Computed values

Formula, Space group, System, Method, Remark, Result
HfZr3CN3, Amm2, under uniaxial strain of -3.6% in the [001] direction, DFT-PBEsol, -, average DOS within approximately ±0.2 eV of the Fermi level 0.259 states/eV per atom; strain energy per atom 30.95 meV per atom; tension-positive uniaxial stress -24.42 GPa
MoCr3, Cmmm, under uniaxial strain of +3% in the [010] direction, DFT-PBEsol, -, average DOS within approximately ±0.2 eV of the Fermi level 0.789 states/eV per atom; average v_F 4.602 10⁵ m/s; strain energy per atom 10.84 meV per atom; tension-positive uniaxial stress 9.220 GPa
NbSnS4, -, 2D sheet, DFT-PBEsol, -, average DOS within approximately ±0.2 eV of the Fermi level 0.495 states/eV per atom
Ag2Ga2SSe3, P3m1, -, DFT (LDA), -, average DOS within approximately ±0.2 eV of the Fermi level 0.308 states/eV per atom
ThAl2, P6/mmm, "+2.4% uniaxial strain along [0001], other dimensions held", DFT-PBEsol, -, average DOS within approximately ±0.2 eV of the Fermi level 0.231 states/eV per atom; average v_F 4.169 10⁵ m/s; strain energy per atom 3.992 meV per atom; tension-positive uniaxial stress 2.321 GPa
TaV3C4, Pm-3m, -, DFT-PBEsol, -, average DOS within approximately ±0.2 eV of the Fermi level 0.534 states/eV per atom; G_Hill 229.3 GPa; isotropic Young's modulus in the Voigt–Reuss–Hill (VRH) scheme 557.3 GPa; elastic tensor component C11 720.7 GPa; elastic tensor component C12 128.4 GPa; elastic tensor component C44 193.1 GPa
WSiC2, P6_3mc, (10-10) plane strained biaxially by -3.6%, DFT-PBEsol, -, average DOS within approximately ±0.2 eV of the Fermi level 0.444 states/eV per atom
InBiOTe, P4/nmm, -, optB88-vdW, -, average DOS within approximately ±0.2 eV of the Fermi level 0.400 states/eV per atom
TaMoN, P4/nmm, (110) plane strained biaxially by -2.25%, DFT-PBEsol, -, average DOS within approximately ±0.2 eV of the Fermi level 0.250 states/eV per atom; strain energy per atom 29.71 meV per atom; average in-plane stress (tensile positive) -18.25 GPa
LiTi3Se6, P-3m1, -, rVV10, -, average DOS within approximately ±0.2 eV of the Fermi level 0.428 states/eV per atom
Re3Mn3In2C2, P4mm, "+1% biaxial strain in the (110) plane, other dimensions held", DFT-PBEsol, not the ground state, average DOS within approximately ±0.2 eV of the Fermi level 0.920 states/eV per atom; degree of spin polarisation around E_F -6.53 %; largest local magnetic moment (spin contribution) 2.208 μ_B; average in-plane stress (tensile positive) 3.523 GPa
Pt3NiSi4, Pm, -, DFT (LDA), -, average DOS within approximately ±0.2 eV of the Fermi level 0.280 states/eV per atom